{"compound": "CdSiN₂", "space_group": "I4̄2d, tetragonal", "system": "at 20 gigapascals", "method": "r2SCAN", "low-frequency dielectric constant": 9.6}
{"compound": "AgBiF₄", "space_group": "I4₁/amd, tetragonal", "method": "PBEsol", "low-frequency dielectric constant": 24.7}
{"compound": "Mg₂CdZn₂S₅", "space_group": "I4̄m2, tetragonal", "method": "r2SCAN", "low-frequency dielectric constant": 7.7}
{"compound": "Zn₃HgW₂O₈", "space_group": "P1, triclinic", "method": "r2SCAN", "low-frequency dielectric constant": 19.1}